According to r2SCAN meta-GGA, orthorhombic C₂NbW (Pnma, no. 62) has a volume per atom of 10.9 Å^3/atom.

According to r2SCAN meta-GGA, hexagonal B₂Be₂HfNb (P6₃/mmc, no. 194) has a volume per atom of 10.6 Å^3/atom.